First-principles data

Ca(100)/Cu2ZnGeSe4(001) / r2SCAN+rVV10 / closest atomic contact across the interface 2.79 Å / interfacial dipole -1.53 eV
NiAl(110)/CuBSe2(110) / r2SCAN+rVV10 / closest atomic contact across the interface 1.95 Å / interfacial dipole 0.46 eV
Pt(110)/ZrMo2O8(001) / r2SCAN+rVV10 / closest atomic contact across the interface 1.99 Å / interfacial dipole -0.02 eV
P6/mmm ThNi2(10-11) on Pnnm InS(100) / r2SCAN+rVV10 / closest atomic contact across the interface 2.20 Å / interfacial dipole -1.92 eV
YH2(111)/BaTiF6(11-20) / r2SCAN+rVV10 / closest atomic contact across the interface 2.18 Å / interfacial dipole -1.56 eV
tetragonal YSi2(103)/GeSe(100) / r2SCAN+rVV10 / closest atomic contact across the interface 2.57 Å / interfacial dipole 0.01 eV
DyH2(110)/YNiBi(110) / r2SCAN+rVV10 / closest atomic contact across the interface 1.62 Å / interfacial dipole -1.72 eV
VNi3(001)/PbClF(001) / r2SCAN+rVV10 / closest atomic contact across the interface 2.18 Å / interfacial dipole 0.06 eV